Calculated properties

GaAl14Si (Amm2) / r2SCAN / L* 97 / CIELAB a* 0.00 / b* coordinate in CIELAB colour space 0.00 / CIELAB chroma 0.00
tetragonal As4La2Pt3Rh (P-4m2) / r2SCAN / L* 74 / CIELAB a* 1 / b* coordinate in CIELAB colour space 2 / CIELAB chroma 2
monoclinic Al4La3Pd2 (C2/m) / r2SCAN / L* 80 / CIELAB a* 1 / b* coordinate in CIELAB colour space 1 / CIELAB chroma 1
orthorhombic CuNbP2 (Pnma) / r2SCAN / L* 76 / CIELAB a* 0.00 / b* coordinate in CIELAB colour space 1 / CIELAB chroma 1